## NH4AuWSe4 (space group I-4)
r2SCAN + SOC results
hole-band spin splitting: 23 meV
conduction-band spin splitting: 15 meV
conduction band spin splitting parameter α_c: 0.17 eV Å

## In₂O₃ (space group C2/m, #12)
r2SCAN + SOC results
hole-band spin splitting: 0.00 meV
coefficient α of the SOC-induced valence-band spin splitting: 0.00 eV Å
conduction-band spin splitting: 0.00 meV
conduction band spin splitting parameter α_c: 0.00 eV Å

## Lu₂TiO₅ (space group C2/c, #15)
r2SCAN + SOC results
hole-band spin splitting: 0.00 meV
coefficient α of the SOC-induced valence-band spin splitting: 0.00 eV Å
conduction-band spin splitting: 0.00 meV
conduction band spin splitting parameter α_c: 0.00 eV Å

## CaGe(BO₃)₂ (space group R3̄, #148)
r2SCAN + SOC results
hole-band spin splitting: 0.00 meV
coefficient α of the SOC-induced valence-band spin splitting: 0.00 eV Å
conduction-band spin splitting: 0.00 meV
conduction band spin splitting parameter α_c: 0.00 eV Å

## CsIn(SO₄)₂ (space group P3̄, #147)
r2SCAN + SOC results
hole-band spin splitting: 0.00 meV
coefficient α of the SOC-induced valence-band spin splitting: 0.00 eV Å
conduction-band spin splitting: 0.00 meV
conduction band spin splitting parameter α_c: 0.00 eV Å

## C₇H₂BrCl₂N (space group P2₁/c, #14)
r2SCAN + SOC results
hole-band spin splitting: 0.00 meV
coefficient α of the SOC-induced valence-band spin splitting: 0.00 eV Å
conduction-band spin splitting: 0.00 meV
conduction band spin splitting parameter α_c: 0.00 eV Å

## C₁₈H₃₀Cl₂O₂P₂PtS₂ (space group P1̄, #2)
r2SCAN + SOC results
hole-band spin splitting: 0.00 meV
coefficient α of the SOC-induced valence-band spin splitting: 0.00 eV Å
conduction-band spin splitting: 0.00 meV
conduction band spin splitting parameter α_c: 0.00 eV Å

## RbAsF4 (space group P21)
r2SCAN + SOC results
hole-band spin splitting: 2 meV
conduction-band spin splitting: 11 meV

## C₁₁H₁₃NO₃ (space group P1̄, #2)
r2SCAN + SOC results
hole-band spin splitting: 0.00 meV
coefficient α of the SOC-induced valence-band spin splitting: 0.00 eV Å
conduction-band spin splitting: 0.00 meV
conduction band spin splitting parameter α_c: 0.00 eV Å

## CaSn2Te3 (space group P-3m1)
r2SCAN + SOC results
hole-band spin splitting: 0.00 meV
coefficient α of the SOC-induced valence-band spin splitting: 0.00 eV Å
conduction-band split-off energy: 0.43 eV
conduction-band spin splitting: 0.00 meV
conduction band spin splitting parameter α_c: 0.00 eV Å

## TlS₃Br (space group P1̄, #2)
r2SCAN + SOC results
hole-band spin splitting: 0.00 meV
coefficient α of the SOC-induced valence-band spin splitting: 0.00 eV Å
conduction-band spin splitting: 0.00 meV
conduction band spin splitting parameter α_c: 0.00 eV Å

## KTl₂Cl₃ (space group Immm, #71)
r2SCAN + SOC results
hole-band spin splitting: 0.00 meV
coefficient α of the SOC-induced valence-band spin splitting: 0.00 eV Å
conduction-band spin splitting: 0.00 meV
conduction band spin splitting parameter α_c: 0.00 eV Å

## TlTaSe₃ (space group Pnma, #62)
r2SCAN + SOC results
hole-band spin splitting: 0.00 meV
coefficient α of the SOC-induced valence-band spin splitting: 0.00 eV Å
conduction-band spin splitting: 0.00 meV
conduction band spin splitting parameter α_c: 0.00 eV Å

## C₁₀H₁₀CaO₈S₂ (space group P1̄, #2)
r2SCAN + SOC results
hole-band spin splitting: 0.00 meV
coefficient α of the SOC-induced valence-band spin splitting: 0.00 eV Å
conduction-band spin splitting: 0.00 meV
conduction band spin splitting parameter α_c: 0.00 eV Å

## RbTlCaCl₄ (space group I4mm, #107)
r2SCAN + SOC results
hole-band spin splitting: 18 meV
conduction-band spin splitting: 51 meV
conduction band spin splitting parameter α_c: 0.36 eV Å

## Y₂(CO₃)₂(C₂O₄)·2H₂O (space group Cmcm, #63)
r2SCAN + SOC results
hole-band spin splitting: 0.00 meV
coefficient α of the SOC-induced valence-band spin splitting: 0.00 eV Å
conduction-band spin splitting: 0.00 meV
conduction band spin splitting parameter α_c: 0.00 eV Å